{"compound": "PtKCsTe₂Se", "space_group": "P1̄", "method": "r2SCAN+rVV10", "bulk modulus [GPa]": 18}